Relaxed structures from a DFT study of the etch step (*CH2)(*O)2SiF + H(g) → (*CH2)(*O)SiF• + *OH (H• breaking the Si-O back bond, from the O side; CH2 in place of one of the site's O neighbours) on α-cristobalite SiO2(101) with 4.9 single silanols per nm²

They can include metastable forms, forms that only their symmetry keeps from distorting, and reference structures, such as a clean host or a free molecule. Many lattices were held, and may come from another functional. Learned potentials proposed many of the starting structures, and made any amorphous part.

A slab (1 C, 1 F, 18 H, 62 O and 32 Si atoms, net moment 1 μB), relaxed in r2SCAN+rVV10 with the first 40 atoms held:
114
Lattice="12.8567 0 0 -2.0524 12.6918 0 0 0 22.5" pbc="T T F"
H 7.08 2.814 6
H 3.353 5.987 6
H -0.375 9.16 6
H 8.755 12.333 6
H 1.73 0.184 6.474
H 10.859 3.357 6.474
H 7.132 6.53 6.474
H 3.405 9.703 6.474
O 5.86 1.102 7.332
O 2.133 4.275 7.332
O 11.262 7.448 7.332
O 7.535 10.621 7.332
Si 6.589 2.542 7.355
Si 2.862 5.715 7.355
Si -0.866 8.888 7.355
Si 8.264 12.061 7.355
Si 2.254 0.295 7.843
O 9.267 0.518 7.774
Si 11.383 3.467 7.843
O 5.539 3.691 7.774
Si 7.656 6.64 7.843
O 1.812 6.864 7.774
Si 3.929 9.813 7.843
O 10.941 10.037 7.774
O 0 2.816 7.898
O 9.129 5.989 7.898
O 5.402 9.162 7.898
O 1.675 12.335 7.898
Si 5.232 0.017 8.345
O 2.383 1.84 8.29
Si 1.505 3.19 8.345
O 11.512 5.013 8.29
Si 10.634 6.363 8.345
O 7.785 8.186 8.29
Si 6.907 9.536 8.345
O 4.058 11.358 8.29
O 7.806 2.577 8.414
O 4.078 5.75 8.414
O 0.351 8.923 8.414
O 9.481 12.096 8.414
Si 5.377 4.892 8.847
Si 9.099 1.711 8.869
O 10.406 2.666 8.865
O 6.679 5.848 8.865
Si 1.649 8.067 8.85
O 2.955 9.019 8.866
Si 10.783 11.24 8.851
O -0.77 12.194 8.864
O 5.264 0.707 9.797
O 1.572 3.865 9.805
O 10.693 6.985 9.829
O 6.871 10.164 9.839
O 5.177 4.299 10.337
O 8.89 1.138 10.379
O 1.429 7.516 10.351
O 10.614 10.675 10.355
Si 4.598 0.47 11.237
O 0.16 2.16 11.174
Si 0.903 3.595 11.239
O 9.14 5.404 11.234
Si 10.032 6.755 11.279
O 5.583 8.433 11.338
Si 6.354 9.86 11.336
O 1.986 11.654 11.302
O 3.428 1.57 11.489
O -0.135 4.777 11.573
O 9.087 8.005 11.621
Si 9.466 1.403 11.883
Si 5.676 4.438 11.869
Si 1.96 7.667 11.872
Si -1.679 10.891 11.86
O 5.379 11.036 11.91
O 10.946 0.75 12.018
O 7.156 3.791 12.048
O 3.43 7.011 12.001
O -0.188 10.297 12.016
O 9.647 3.005 12.102
O -1.569 12.458 12.242
Si 12.483 1.13 12.31
H 6.207 1.553 12.299
Si 8.687 4.286 12.316
O 5.784 5.978 12.324
O 2.136 9.215 12.323
O 5.726 0.72 12.385
O 2.053 3.631 12.381
O 11.18 6.701 12.414
Si 4.958 7.364 12.391
O 7.602 9.919 12.36
Si 1.343 10.626 12.385
Si 3.31 2.665 12.69
O 4.659 3.566 12.783
Si -0.338 5.864 12.76
O 0.921 6.884 12.832
Si 8.926 9.103 12.799
O 10.192 10.103 12.862
C 8.458 0.752 13.304
Si 5.679 11.722 13.384
H 7.689 1.479 13.586
O -0.196 1.844 13.77
O 8.766 4.861 13.828
O 5.145 7.902 13.913
O 1.465 11.321 13.854
H 9.19 0.799 14.125
H 0.696 1.778 14.145
O 2.948 1.917 14.09
H 3.279 1.018 14.214
H -0.387 4.178 14.229
O -0.603 5.118 14.175
H 9.631 5.118 14.171
H 4.624 8.653 14.209
H 2.376 11.405 14.173
F 4.289 11.63 14.225
O 8.784 8.451 14.269
H 7.991 7.94 14.459

A slab (1 C, 1 F, 18 H, 62 O and 32 Si atoms, net moment 1 μB), relaxed in r2SCAN+rVV10 with the first 40 atoms held:
114
Lattice="12.8567 0 0 -2.0524 12.6918 0 0 0 22.5" pbc="T T F"
H 7.08 2.814 6
H 3.353 5.987 6
H -0.375 9.16 6
H 8.755 12.333 6
H 1.73 0.184 6.474
H 10.859 3.357 6.474
H 7.132 6.53 6.474
H 3.405 9.703 6.474
O 5.86 1.102 7.332
O 2.133 4.275 7.332
O 11.262 7.448 7.332
O 7.535 10.621 7.332
Si 6.589 2.542 7.355
Si 2.862 5.715 7.355
Si -0.866 8.888 7.355
Si 8.264 12.061 7.355
Si 2.254 0.295 7.843
O 9.267 0.518 7.774
Si 11.383 3.467 7.843
O 5.539 3.691 7.774
Si 7.656 6.64 7.843
O 1.812 6.864 7.774
Si 3.929 9.813 7.843
O 10.941 10.037 7.774
O 0 2.816 7.898
O 9.129 5.989 7.898
O 5.402 9.162 7.898
O 1.675 12.335 7.898
Si 5.232 0.017 8.345
O 2.383 1.84 8.29
Si 1.505 3.19 8.345
O 11.512 5.013 8.29
Si 10.634 6.363 8.345
O 7.785 8.186 8.29
Si 6.907 9.536 8.345
O 4.058 11.358 8.29
O 7.806 2.577 8.414
O 4.078 5.75 8.414
O 0.351 8.923 8.414
O 9.481 12.096 8.414
Si 5.377 4.893 8.847
Si 9.099 1.71 8.87
O 10.406 2.666 8.866
O 6.68 5.848 8.867
Si 1.649 8.067 8.851
O 2.956 9.019 8.867
Si 10.783 11.24 8.851
O -0.769 12.194 8.866
O 5.265 0.706 9.797
O 1.574 3.866 9.804
O 10.676 6.987 9.831
O 6.866 10.172 9.834
O 5.179 4.303 10.341
O 8.887 1.127 10.376
O 1.436 7.52 10.355
O 10.612 10.676 10.354
Si 4.622 0.467 11.247
O 0.168 2.155 11.17
Si 0.908 3.592 11.239
O 9.154 5.398 11.261
Si 10.035 6.757 11.292
Si 6.367 9.864 11.335
O 2.027 11.645 11.326
O 5.629 8.42 11.351
O 3.44 1.552 11.507
O -0.133 4.768 11.578
O 9.084 7.998 11.654
Si 9.473 1.38 11.879
Si 5.683 4.433 11.871
Si 1.974 7.663 11.874
Si -1.664 10.892 11.853
O 5.369 11.017 11.918
O 10.956 0.733 11.998
O 7.162 3.779 12.043
O 3.452 7.019 11.993
O -0.171 10.299 11.991
O 9.648 2.982 12.104
O -1.554 12.457 12.239
Si 12.488 1.123 12.301
H 6.228 1.578 12.285
Si 8.694 4.267 12.324
O 5.798 5.97 12.337
O 2.142 9.207 12.343
O 7.631 9.965 12.337
O 5.764 0.736 12.377
O 2.061 3.626 12.377
O 11.201 6.714 12.409
Si 4.979 7.359 12.397
Si 1.353 10.621 12.392
Si 3.316 2.659 12.696
O 4.665 3.561 12.786
Si -0.328 5.863 12.76
O 0.944 6.866 12.833
Si 8.932 9.128 12.805
O 10.217 10.104 12.865
C 8.485 0.715 13.309
Si 5.674 11.699 13.392
H 7.726 1.444 13.614
O -0.208 1.836 13.764
O 8.766 4.818 13.845
O 5.158 7.903 13.919
O 1.441 11.312 13.866
H 9.233 0.747 14.116
H 0.681 1.777 14.146
O 2.948 1.92 14.1
H 3.255 1.012 14.217
H -0.393 4.18 14.228
O -0.605 5.12 14.175
H 9.629 5.067 14.196
H 4.624 8.645 14.218
H 2.344 11.393 14.208
F 4.277 11.637 14.224
O 8.755 8.516 14.287
H 7.944 8.036 14.481

A slab (1 C, 1 F, 18 H, 62 O and 32 Si atoms, net moment 1 μB), relaxed in r2SCAN+rVV10 with the first 40 atoms held:
114
Lattice="12.8567 0 0 -2.0524 12.6918 0 0 0 22.5" pbc="T T F"
H 7.08 2.814 6
H 3.353 5.987 6
H -0.375 9.16 6
H 8.755 12.333 6
H 1.73 0.184 6.474
H 10.859 3.357 6.474
H 7.132 6.53 6.474
H 3.405 9.703 6.474
O 5.86 1.102 7.332
O 2.133 4.275 7.332
O 11.262 7.448 7.332
O 7.535 10.621 7.332
Si 6.589 2.542 7.355
Si 2.862 5.715 7.355
Si -0.866 8.888 7.355
Si 8.264 12.061 7.355
Si 2.254 0.295 7.843
O 9.267 0.518 7.774
Si 11.383 3.467 7.843
O 5.539 3.691 7.774
Si 7.656 6.64 7.843
O 1.812 6.864 7.774
Si 3.929 9.813 7.843
O 10.941 10.037 7.774
O 0 2.816 7.898
O 9.129 5.989 7.898
O 5.402 9.162 7.898
O 1.675 12.335 7.898
Si 5.232 0.017 8.345
O 2.383 1.84 8.29
Si 1.505 3.19 8.345
O 11.512 5.013 8.29
Si 10.634 6.363 8.345
O 7.785 8.186 8.29
Si 6.907 9.536 8.345
O 4.058 11.358 8.29
O 7.806 2.577 8.414
O 4.078 5.75 8.414
O 0.351 8.923 8.414
O 9.481 12.096 8.414
Si 5.376 4.894 8.846
Si 1.643 8.062 8.848
Si 9.105 1.718 8.862
O 10.41 2.669 8.86
O 6.677 5.852 8.863
O 2.951 9.016 8.865
Si 10.78 11.239 8.853
O -0.775 12.193 8.862
O 5.204 0.616 9.847
O 1.592 3.863 9.804
O 10.774 7.005 9.812
O 6.894 10.128 9.866
O 5.187 4.315 10.341
O 1.392 7.463 10.324
O 8.918 1.17 10.377
O 10.559 10.691 10.354
O 1.534 11.65 11.14
O 0.206 2.157 11.189
Si 0.948 3.591 11.248
O 9.1 5.528 11.159
Si 10.083 6.806 11.244
Si 4.454 0.329 11.251
O 5.27 8.617 11.293
Si 6.306 9.856 11.343
O 9.232 8.121 11.548
O -0.102 4.761 11.587
O 3.55 1.604 11.656
Si 1.888 7.665 11.849
Si 9.49 1.545 11.859
Si 5.71 4.559 11.852
Si 11.047 10.895 11.885
O 9.7 3.151 11.994
O 3.343 6.993 12.024
O 5.651 11.223 11.976
O 10.944 0.85 12.061
O 7.19 3.949 12.059
O -0.406 10.134 12.115
O 5.779 6.136 12.209
O 2.027 9.24 12.196
H 4.187 12.188 12.155
O -1.591 12.456 12.241
Si 12.502 1.151 12.329
Si 8.723 4.41 12.266
Si 1.13 10.588 12.317
O 5.549 0.129 12.434
O 2.1 3.632 12.381
O 11.161 6.641 12.428
Si 4.85 7.453 12.361
O 7.409 9.56 12.479
Si 3.416 2.777 12.766
O 4.709 3.745 12.832
Si -0.342 5.836 12.773
O 0.868 6.905 12.845
Si 8.897 9.046 12.824
O 9.936 10.278 12.879
H 7.368 1.365 13.083
C 8.384 0.978 13.218
Si 6.269 11.835 13.415
O -0.152 1.858 13.791
O 8.881 4.982 13.778
O 1.312 11.258 13.779
O 5.057 7.966 13.884
H 2.108 11.788 13.91
H 8.797 1.411 14.138
H 9.776 5.171 14.09
H 0.693 1.689 14.228
O 3.153 2.104 14.224
H -0.384 4.134 14.222
O -0.596 5.076 14.185
H 4.7 8.819 14.151
O 8.936 8.303 14.252
H 8.292 7.607 14.414
F 5.166 11.376 14.499
H 3.726 2.355 14.951
